Computed values

revTPSS gives beta-Si3N4 (P63/m) (+2.4% uniaxial strain along [1-100]) a computed smallest direct gap of 4.658 eV. When unstrained Si3N4 (γ, spinel, Fd-3m) is measured, the band gap is 5.05 eV (direct).
HSE06 gives Pb<sub>3</sub>In<sub>2</sub>O<sub>5</sub>F<sub>2</sub> (I4/mmm) a computed smallest direct gap of 3.193 eV.
PW91 predicts that cassiterite (tin dioxide) has a computed smallest direct gap of 0.938 eV. When SnO2 (P42/mnm) is measured, the band gap is 3.7 eV (n-type).
GW (G₀W₀@PBE) gives zinc-blende InP (F-43m) a computed smallest direct gap of 1.022 eV. In the lab, it shows a band gap of 1.34 eV (zincblende, 300 K, direct).
HSE06@PBE predicts that a 2D sheet of AlIn<sub>4</sub>GaTe<sub>3</sub>Se<sub>3</sub> (biaxial strain ε<sub>∥</sub> = -0.75%) has a computed smallest direct gap of 2.429 eV.
HSE06@PBE gives SnGe6SeTe6 (Cm) (+1.5% uniaxial strain along [100]) a computed smallest direct gap of 0.662 eV.
PBEsol gives La4S5O (Cm) a computed smallest direct gap of 2.292 eV.
PBE predicts that GeMg<sub>2</sub>Se<sub>3</sub> (P-3m1) has a computed smallest direct gap of 1.213 eV.
PBEsol gives HfZrTi<sub>2</sub>O<sub>8</sub> (Pmm2) (uniaxial strain ε = +1.2% along [001]) a computed smallest direct gap of 2.247 eV.
GFN1-xTB (tight binding) gives SnSi<sub>4</sub>C<sub>5</sub> (I-4m2) (+1.5% equibiaxial strain in (100), other strain components zero) a computed smallest direct gap of 2.123 eV.
HSE06@PBE predicts that In<sub>2</sub>PAs (F-43m) has a computed smallest direct gap of 0.803 eV.
PBE gives Ba<sub>2</sub>HgZnO<sub>4</sub> (P4/mmm) (biaxially strained by +1% in the (001) plane) (remark: doubtful: the gap is so narrow that the bands may be crossed or inverted) a computed smallest direct gap of 1.369 eV.
HSE06@PBE predicts that Li<sub>2</sub>TaNbO<sub>6</sub> (Amm2) (biaxially strained by -0.75% in the (100) plane) has a computed smallest direct gap of 5.440 eV.
PBE0@PBE gives YAlO<sub>3</sub> (yttrium orthoaluminate) (R-3c) (+1.5% equibiaxial strain in (0001), other strain components zero) a computed smallest direct gap of 7.640 eV.
HSE06 gives Sn<sub>5</sub>S<sub>4</sub>Se<sub>6</sub> (P-3m1) a computed smallest direct gap of 1.390 eV.
PBE gives HfZr<sub>3</sub>O<sub>8</sub> (Pm) (biaxially strained by -2.4% in the (001) plane) a computed smallest direct gap of 4.390 eV.